Computed values

rhombohedral ZnSiCS (No. 160), atomically thin sheet, thickness of 2 layers; PBE+D3(BJ); mean distance to the closest neighbouring atom: 1.954 Å; geometric thickness (center to center of the outermost atoms): 9.080 Å; average spacing between neighboring layers: 5.901 Å
orthorhombic CrFeB2 (010) surface (No. 26), 12.2 Å thick; DFT (PBEsol); mean distance to the closest neighbouring atom: 1.930 Å; distance between the top and bottom atomic planes of the slab: 11.09 Å; shortest nearest-neighbor distance: 1.680 Å
trigonal Ga3AsSb2 (11-20) surface (No. 156), 8.5 Å thick; DFT (PBEsol); mean distance to the closest neighbouring atom: 2.545 Å; distance between the top and bottom atomic planes of the slab: 7.151 Å; shortest nearest-neighbor distance: 2.440 Å
tetragonal SrCo2As2 (101) surface (No. 139), 7.4 Å thick; DFT (PBE); mean distance to the closest neighbouring atom: 2.454 Å; distance between the top and bottom atomic planes of the slab: 6.365 Å; shortest nearest-neighbor distance: 2.240 Å
trigonal WMoN2 (11-20) surface (No. 156), 5.8 Å thick; DFT (PBEsol); mean distance to the closest neighbouring atom: 1.953 Å; distance between the top and bottom atomic planes of the slab: 4.641 Å; shortest nearest-neighbor distance: 1.913 Å
Ti3MoCN (Imm2), (010) surface, 8.4 Å film; DFT (PBEsol); mean distance to the closest neighbouring atom: 2.024 Å; distance between the top and bottom atomic planes of the slab: 6.576 Å; shortest nearest-neighbor distance: 1.980 Å
WC-type MoP (11-20) surface, 8.0 Å thick; DFT-LDA; mean distance to the closest neighbouring atom: 2.391 Å; distance between the top and bottom atomic planes of the slab: 6.595 Å; shortest nearest-neighbor distance: 2.360 Å
orthorhombic MgZn2Te3 (100) surface (No. 44), 8.7 Å thick; r2SCAN meta-GGA; mean distance to the closest neighbouring atom: 2.629 Å; distance between the top and bottom atomic planes of the slab: 7.138 Å; shortest nearest-neighbor distance: 2.585 Å
trigonal ScAlN2 (11-20) surface (No. 156), 6.7 Å thick; DFT (PBEsol); mean distance to the closest neighbouring atom: 1.888 Å; distance between the top and bottom atomic planes of the slab: 5.223 Å; shortest nearest-neighbor distance: 1.815 Å
trigonal NbMoCN (11-20) surface (No. 156), 5.9 Å thick; DFT (PBE); mean distance to the closest neighbouring atom: 2.068 Å; distance between the top and bottom atomic planes of the slab: 4.174 Å; shortest nearest-neighbor distance: 2.014 Å
tetragonal Ta2NbC3 (001) surface (No. 139), 6.7 Å thick; DFT (PBEsol); mean distance to the closest neighbouring atom: 2.152 Å; distance between the top and bottom atomic planes of the slab: 4.631 Å; shortest nearest-neighbor distance: 2.073 Å
MoGe2, (001) film, about 12 Å thick, with As for the outermost Ge; DFT (PBE); mean distance to the closest neighbouring atom: 2.711 Å; geometric thickness (center to center of the outermost atoms): 11.08 Å; substituent–host nearest-neighbor distance in the film: 2.715 Å